First-principles data

[revTPSS] molybdenum palladium cobalt silicide MoPd2Co3Si3 (space group Amm2) (remark: doubtful: it includes the strain energy of another functional's geometry): formation energy from the elements = -0.51 eV per atom